GGA-PBEsol predicts that AgSTeY (No. 25) (+1% biaxial strain parallel to (001)) has a total energy per atom referenced to zero strain of 1.254 meV/atom and a mean in-plane stress σ$_{∥}$ (positive = tensile) of 0.938 GPa.
r²SCAN predicts that In2PSb (P-4m2) has a formation enthalpy of -0.25 eV atom⁻¹.
GGA-PBEsol predicts that AuFeTe$_{2}$ (No. 8) (+4.5% uniaxial strain parallel to [100]) has a density of electronic states g(E) within roughly 0.4 eV on either side of the Fermi level of 0.925 states/eV per atom, a maximum site-projected spin moment of 2.754 μB, a total energy per atom referenced to zero strain of 4.318 meV/atom and a uniaxial tensile stress (negative in compression) of 1.109 GPa.
GGA-PBEsol gives D019 Al$_{3}$Y (No. 194) (-3.6% biaxial strain parallel to (0001)) an out-of-plane strain normal to (0001) of 3.331 %.
GGA-PBE predicts that HfO$_{4}$V (No. 115) (remark: without LO-TO splitting) has an ω$_{max}$(Γ) of 683 cm^-1.
PBE+D3(BJ) gives SSeSn (No. 10) (+1% uniaxial strain parallel to [001]) a total energy per atom referenced to zero strain of 0.740 meV/atom and a uniaxial tensile stress (negative in compression) of 0.982 GPa.
MACE-MPA-0 (machine-learned potential) gives GeNi$_{3}$Si$_{2}$ (No. 25) (+1% biaxial strain parallel to (001)) a total energy per atom referenced to zero strain of 1.968 meV/atom and a mean in-plane stress σ$_{∥}$ (positive = tensile) of 2.575 GPa.
GGA-PBE predicts that CaMgF4 (P4/mmm) (+1% biaxial strain in the (100) plane) has an atomic volume of 12.3 Å3/atom.
LDA gives CMoSnZr (No. 25) a calculated band-gap energy of 0.00 eV.
r²SCAN predicts that La2ScAlO6 (I4/m) (+3% biaxial strain in the (001) plane) has an atomic volume of 12.5 Å3/atom.
GGA-PBEsol predicts that AsIn$_{2}$N (No. 160) has a density of electronic states g(E) within roughly 0.2 eV on either side of the Fermi level of 0.152 states/eV per atom.
optB88-vdW predicts that CaHfO$_{8}$Ta$_{2}$ (No. 3) (ε = -2.4% along [001], all other strain components zero) has a harmonic mean of the directional hole effective masses of 2.610 m_0, a total energy per atom referenced to zero strain of 6.020 meV/atom and a uniaxial tensile stress (negative in compression) of -6.537 GPa.
GGA-PBE gives GdNiRuSi$_{2}$ (No. 119) a formation enthalpy of -0.84 eV atom⁻¹.
PBE+D3(BJ) gives HfPtS4 (P2/m) (+0.8% biaxial strain in the (100) plane) a total energy per atom referenced to zero strain of 1.092 meV/atom and a mean in-plane stress σ$_{∥}$ (positive = tensile) of 1.162 GPa.
GGA-PBEsol gives GaIn$_{2}$N$_{4}$Sc (No. 12) a calculated band-gap energy of 0.89 eV.
GGA-PBEsol gives Cu3Mn (Pmmm) (+1.5% biaxial strain in the (001) plane) a first-shell Mn bond distance (max.) of 2.597 Å and an out-of-plane strain normal to (001) of -1.004 %.